non-crystalline In–Ga–Zn oxide with [In]:[Ga]:[Zn] = 2:3:1, In atom (neighbours O at 2.09, 2.13, 2.16 and 2.45 Å; H at 1.74 Å; nearest metal Zn at 3.29 Å; 1.74 Å from the defect) at interstitial H (charge -1; as H on metal; nearest metals In at 1.7 Å, Zn at 2.7 Å, Zn at 2.9 Å, Ga at 3.3 Å and Ga at 3.8 Å) by HSE06 on r²SCAN geometries (remark: such values missed their lab check, which had only other elements; a learned potential made the glass; usually not the lowest form at this charge; includes a lasting rearrangement of the glass) -> ¹¹⁵In quadrupolar coupling constant C_Q -408 MHz, EFG asymmetry parameter η 0.18
a-InGaO (In:Ga = 1:1), In atom (bonded to 6 O; 2.86 Å from the defect) at an O vacancy holding two H (charge +2; as one H on metal and a hydroxyl; the missing O was bonded to 2 In and 2 Ga; nearest metals Ga at 2.0 Å, In at 2.3 Å, Ga at 2.3 Å, In at 3.0 Å and In at 3.3 Å) by LAK on r²SCAN geometries (remark: such values missed their lab check, which had only other elements; a learned potential made the glass) -> ¹¹⁵In quadrupolar coupling constant C_Q 107 MHz
non-crystalline In–Ga–Zn oxide with [In]:[Ga]:[Zn] = 10:1:1, In atom (with a share of the trapped electrons; neighbours O at 2.07, 2.14, 2.15 and 2.15 Å; nearest metal In at 2.95 Å; 4.33 Å from the defect) at interstitial H (charge -1; as a hydroxyl; nearest metals In at 2.4 Å, In at 2.5 Å, In at 2.7 Å, In at 2.9 Å and Ga at 3.2 Å) by r2SCAN (remark: such values missed their lab check, which had only other elements; a learned potential made the glass; it may ionize in a larger cell; metals trap two of the electrons, and in HSE06 such forms are almost never as stable as charge +1; includes a lasting rearrangement of the glass) -> ¹¹⁵In quadrupolar coupling constant C_Q 210 MHz, EFG asymmetry parameter η 0.49
amorphous In-Ga oxide (In:Ga = 1:2), In atom (bonded to 6 O at 2.11 to 2.47 Å), defect-free, quenched sample 5 by LAK on r²SCAN geometries (remark: such values missed their lab check, which had only other elements; a learned potential made the glass) -> ¹¹⁵In quadrupolar coupling constant C_Q 278 MHz
non-crystalline In–Ga–Zn oxide with [In]:[Ga]:[Zn] = 3:2:1, In atom (bonded to 6 O; 3.54 Å from the defect) at an O vacancy holding one H (charge -1; as H on metal; the missing O was bonded to 1 In, 1 Ga and 2 Zn; nearest metals Ga at 1.8 Å, Zn at 1.8 Å, In at 2.4 Å, Zn at 2.4 Å and Ga at 2.6 Å) by HSE06 on r²SCAN geometries (remark: such values missed their lab check, which had only other elements; a learned potential made the glass; it may ionize in a larger cell; metals trap two of the electrons, and in HSE06 such forms are almost never as stable as charge +1) -> ¹¹⁵In quadrupolar coupling constant C_Q 118 MHz
a-InZnO (In:Zn = 5:1), In atom (bonded to 6 O at 2.14 to 2.29 Å), quenched sample no. 7, free of defects by r²SCAN with semicore states (remark: such values missed their lab check, which had only other elements; a learned potential made the glass) -> ¹¹⁵In quadrupolar coupling constant C_Q 175 MHz
a-InZnO (In:Zn = 2:1), In atom (bonded to 5 O at 2.09 to 2.22 Å), quenched sample no. 7, free of defects by LAK on r²SCAN geometries (remark: such values missed their lab check, which had only other elements; a learned potential made the glass; the sign means little, as η is near 1) -> ¹¹⁵In quadrupolar coupling constant C_Q 157 MHz
amorphous In-Ga oxide (In:Ga = 3:1), In atom (bonded to 5 O at 2.08 to 2.28 Å), defect-free, quenched sample 5 by LAK on r²SCAN geometries (remark: such values missed their lab check, which had only other elements; a learned potential made the glass) -> ¹¹⁵In quadrupolar coupling constant C_Q 139 MHz